Simulation summary

Q: What does r2SCAN+rVV10 give for the reaction O-WF5* + AlEt3 → O-WEtF4* + AlEt2F (ligand swap with a co-reactant; following O-H* + WF6 → O-WF5* + HF; the grafted W is bonded to one O of the surface) on hydroxylated (101) surface of α-cristobalite SiO₂, 4.9 OH nm⁻², all single silanols (1.63 nm² cell) (remark: not checked against measurements; the saddle covers only part of the step)?
A: The activation energy with respect to the adsorbed reactant is 0.46 eV, the ΔETS with reactants at infinite separation as reference is -0.82 eV, the reverse reaction barrier relative to the adsorbed product state is 1.33 eV and the overall activation energy, largest rise from any state to a later one, with desorption included is 1.65 eV.